Within PBE+D3(BJ), a sheet of ZrSnSe4 [P2/m] (1 layer) is found to have a work function of 5.82 eV. Within GGA-PBEsol, Ta2NbVO10 [Pm] is found to have a calculated widest gap near the Fermi level of 1.551 eV and a calculated gap between filled and empty levels of 1.551 eV.